## p(2×2) asymmetric-dimer reconstruction of clean Si(100), surface Si atom (bonded to 3 Si, and to O of the adsorbate; 0.3 Å below the adsorbate-free surface's top heavy atom) beside reacted SiMe3(OH) (split into C3H9Si (on Si) and OH (on Si)), surface coverage 0.85 nm⁻²
r2SCAN on r2SCAN+rVV10 geometries results
remark: other products may be lower
ground-state partial charge on Si from Bader analysis: 0.91 e
Bader charge of Si with the core hole (hole charge included): -0.23 e

## gaseous SiCl3(OSiMe3)⁺, doublet, cation of: trichloro(trimethylsiloxy)silane
ωB97X-D3(BJ) results
largest Cl-Si-O angle (at the central atom): 108 degrees

## free-standing (112) slab of tetragonal (P42/nmc) HfO2 with 8 cation layers, indexing cell 3.6 × 3.6 × 5.2 Å, biaxial strain: +1.5%, adsorbates: none
r2SCAN on r2SCAN+rVV10 geometries results
remark: not checked against measurements
E_bulk(parent crystal, same strain) − E_bulk(monoclinic P21/c, unstrained): 156.4 meV per cation

## amorphous In-Ga-Zn-O (In:Ga:Zn = 5:1:6), O atom (bonded to 2 In and 2 Zn; 2.86 Å from the defect) at interstitial H (charge -1; as a hydroxyl; nearest metals In at 2.2 Å, Zn at 2.4 Å, Zn at 2.5 Å, In at 2.5 Å and In at 2.9 Å)
r²SCAN results
remark: not checked against measurements; a learned potential made the glass; metals trap two of the electrons, and in HSE06 such forms are almost never as stable as charge +1; includes a lasting rearrangement of the glass; without the cell's charged background, about 0.2 eV higher per unit of positive charge; with the core hole its sign may differ
initial-state ΔBE(O 1s) vs. the O mean in the defect-free film: -0.20 eV
O 1s binding energy shift in the initial-state approximation, relative to the same atom without the defect: 0.16 eV

## clean Si0.25Ge0.75(001)-2×1, band of the symmetric Si-H stretch of SiH3 bonded to Si (one mode per cell) at the reacting site after the step SiH4(g) → SiH3* + H* (at the two atoms of one dimer (bare Si and bare Si)), 2.5 nm² surface cell
PBEsol results
remark: not checked against measurements; the product may have lower forms
IR intensity per cell from the dynamic dipole normal to the surface: 15 km/mol

## a free-standing (100) film of 6 cation layers cut from monoclinic (P21/c) ZrO2, 1×2 cell, bare
r2SCAN+rVV10 results
remark: this method missed its lab check
(d_1,2 − d_bulk)/d_bulk for cation planes numbered from the surface (mean over both sides of the slab): -2.2 %
(d_2,3 − d_bulk)/d_bulk for cation planes numbered from the surface (mean over both sides of the slab): 0.2 %
(d_3,4 − d_bulk)/d_bulk for cation planes numbered from the surface (mean over both sides of the slab): -0.3 %

## gas-phase reaction Al(CH3CH(CH3)O)(CH3)2 + Si(NH2)(OSiH3)3 → Al(CH3)2(NH2) + Si(OSiH3)3(OCH(CH3)2), second reactant: a molecular model of an amino group on oxide; surface modeled: silicon oxynitride
r2SCAN-D4//ωB97X-D3(BJ) results
remark: not checked against measurements
enthalpy change at 298 K from the separated reactants to the singlet activated complex of step 1 of 2: -96.2 kJ/mol

## (0001) surface of β-Si3N4 bearing 6.0 NH2 and 6.0 NH per square nanometer, band of the rock of NH2 bonded to two Si (one mode per cell) at the reacting site before the step N-MoF5* + N2H4 → N-MoF4(NHNH2)* + HF (earlier: MoF6 binds at N-H and loses F as HF; one surface proton had also moved), 1.5 nm² surface cell
r2SCAN+rVV10 results
remark: such values missed their lab check in r2SCAN+rVV10; less sure, as it couples to atoms that were held
harmonic vibrational frequency: 774 cm^-1

## 3C-carborundum, interstitial Ta atom (Ta_i), net charge +3 e
PBEsol results
remark: from a small supercell, whose images affect the defect strongly; rough, as a distortion around the defect is nearly unstable
on-site spring constant k_min of tantalum in the most compliant direction: 24.2 eV/Å²
on-site force constant of Ta along the intermediate principal axis: 41.1 eV/Å²
maximum principal value of the onsite force-constant tensor Φii of the tantalum atom: 49.3 eV/Å²

## the gas-phase dissociative ionization e⁻ + Ti(tBu)Cl3 → TiCl3 + tBu⁺ + 2 e⁻
B2GP-PLYP-D3(BJ)//ωB97X-D3(BJ) results
remark: not checked against measurements
thermodynamic energy threshold E_thr at 0 K: 8.90 eV

## low-density amorphous InGaZnO4 (5.24 g/cm³), O atom (bonded to 2 Ga and 1 Zn; 3.06 Å from the defect) at an O vacancy (charge +2; the missing O was bonded to 2 Ga and 1 Zn; nearest metals Zn at 2.8 Å, Ga at 3.0 Å, Ga at 3.1 Å, Ga at 3.1 Å and Zn at 3.1 Å)
r²SCAN results
remark: such values missed their lab check; a learned potential made the glass; includes a lasting rearrangement of the glass
nuclear quadrupole coupling constant C_Q of ¹⁷O: 5.77 MHz
EFG tensor asymmetry: 0.32

## O vacancy with Mg in place of Hf beside it near the interface of amorphous HfO2 on amorphous InGaZnO4, distance from interface 1 into the amorphous HfO2: 0.0 Å
r²SCAN results
remark: one site in one model; one charge is only metastable; includes a wider rearrangement of the stack; the same calculation in HSE06 missed its lab check
(0/-1) charge transition level above the a-InGaZnO4 VBM: 4.25 eV
(0/-2) charge transition level above the a-InGaZnO4 VBM: 3.28 eV
(-1/-2) charge transition level above the a-InGaZnO4 VBM: 2.32 eV

## O diffusion along the Σ13 (431)[-111] symmetric tilt grain boundary in bcc Mo
r²SCAN results
remark: this method missed its lab check
segregation energy from the energetically most favorable site in bulk molybdenum (negative if exothermic): -2.30 eV

## gas-phase dissociative ionization e⁻ + SiCpF → SiF + Cp⁺ + 2 e⁻
PBE0-D3(BJ)//ωB97X-D3(BJ) results
remark: not checked against measurements
thermodynamic energy threshold E_thr at 0 K: 11.55 eV

## adsorbed Br atom on HfN(100) with mixed Hf–N termination
rev-vdW-DF2 results
remark: this method missed its lab check; the program warned about an electronic state
adsorption energy E_ads (negative = bound): -4.26 eV
ΔEf [HBr(g)/H2(g) reference]: -2.57 eV

## amorphous In-Ga-Zn oxide (In:Ga:Zn = 1:1:2), metal with a share of the trapped electrons at an O vacancy (charge 0)
r²SCAN results
remark: such values missed their lab check; a learned potential made the glass; some sites include a lasting rearrangement of the glass
gallium-71 quadrupolar coupling magnitude C_Q averaged across 14 sites where the atom is gallium: 16.7 MHz
magnitude of the weakest ⁷¹Ga NMR quadrupolar coupling C_Q among 14 such Ga sites: 7.0 MHz
highest gallium-71 quadrupolar coupling magnitude C_Q across 14 sites where the atom is gallium: 28.4 MHz
1σ spread in the absolute ⁷¹Ga quadrupole coupling constant C_Q across 14 sites where the atom is Ga: 6.3 MHz

## Pd3B [Pnma], after r2SCAN structural relaxation, unit cell with c < a < b
r²SCAN results
(ρ₀λ)_a, constant mean free path: 18.7 ×10⁻¹⁶ Ω m²
ρ₀λ product along b (constant mean free path approximation): 11.4 ×10⁻¹⁶ Ω m²
ρ₀λ product along c (constant mean free path approximation): 11.3 ×10⁻¹⁶ Ω m²
resistivity scaling figure of merit ρλ (constant-λ approximation, from orientation-averaged σ): 13.1 ×10⁻¹⁶ Ω m²

## the gas-phase reaction SnCp2 + H2O → SnCp(OH) + CpH
transition-state theory on ωB97M(2)//PBE0-D3(BJ) results
remark: not checked against measurements; the barrier from the reactants' complex may be much higher
log10(k_obs/s⁻¹) under pseudo-first-order conditions, 100 Pa co-reactant, 200 °C: -3.2
log10(k_obs/s⁻¹) under pseudo-first-order conditions, 100 Pa co-reactant, 300 °C: -2.1
log10(k_obs/s⁻¹) under pseudo-first-order conditions, 100 Pa co-reactant, 400 °C: -1.4

## O-site N dopant in amorphous InGaZnO (In/Ga/Zn = 2/1/3), charge +1, as N bonded to an O, with O bonded to Zn at 1.96 Å, Zn at 2.06 Å, In at 2.41 Å, and N bonded to In at 2.16 Å, In at 2.28 Å, In at 2.36 Å
r²SCAN results
remark: a learned potential made the glass
d(O–N): 1.602 Å
harmonic wavenumber of the highest localised defect vibration (host immobilised): 673 cm^-1
AIM charge q(O) of that atom: -0.93 e
AIM charge q(N) of that atom: -0.91 e

## gas-phase reaction HF + SiH(NH2)3 → H2 + SiF(NH2)3, second reactant: a molecular model of a hydride on nitride; surface modeled: silicon nitride
ωB97X-D3(BJ) results
H-H distance (new bond in the first product): 0.76 Å
H-H Mayer bond order (new bond in the first product): 1.00
length of the newly formed Si–F bond in the second product: 1.61 Å
MBO of the newly formed Si–F bond in product 2: 1.09
Hirshfeld partial charge q(Si) in the second product: 0.50 e

## amorphous In-Ga mixed oxide with a molar In-to-Ga ratio of 3:1, Ga atom (bonded to 4 O; 2.49 Å from the defect) at interstitial H (charge +1; as a hydroxyl; nearest metals Ga at 2.4 Å, In at 2.5 Å, Ga at 2.5 Å, In at 2.5 Å and In at 2.6 Å)
r²SCAN results
remark: such values missed their lab check; a learned potential made the glass; the structure isn't a minimum in HSE06; the sign means little, as η is near 1
⁷¹Ga C_Q: 7.9 MHz
EFG tensor asymmetry: 0.97

## amorphous In-Ga-Zn oxide (In:Ga:Zn = 2:1:2), O atom (bonded to 2 Ga and 1 Zn; 3.91 Å from the defect) at interstitial H (charge -1; as H on metal; nearest metals Ga at 1.6 Å, Ga at 2.1 Å, Zn at 2.9 Å, Ga at 3.2 Å and Ga at 3.2 Å)
HSE06 on r2SCAN geometries results
remark: such values missed their lab check; a learned potential made the glass; usually not the lowest form at this charge; the sign means little, as η is near 1
nuclear quadrupole coupling constant C_Q of ¹⁷O: -2.54 MHz

## defective WZ AlN ([V_cation] = 2.08% of cation sites, [V_N] = 2.08% of N sites, mutually compensating), Al47N47 supercell, zero stress, monodomain
PBEsol results
d33 piezoelectric coefficient: 7.0 pm/V
d31 piezoelectric coefficient: -2.8 pm/V
d15 piezoelectric coefficient: -3.2 pm/V
film piezoelectric modulus d33,f under substrate clamping, along c: 5.20 pm/V

## α-cristobalite SiO2(101) with 4.9 single silanols per nm², reaction O-H* + BMe3 → O-BMe2* + CH4 (first ligand exchange), 1.63 nm² cell
HSE06-D3(BJ)//r2SCAN+rVV10 with a CCSD(T) cluster correction results
remark: not checked against measurements
adsorption energy prior to reaction (negative values indicate binding): -0.42 eV
reaction energy from separated reactants to separated products: -1.61 eV
energy of the adsorbed products relative to the separated reactants, prior to desorption: -1.75 eV
gaseous product desorption energy: 0.15 eV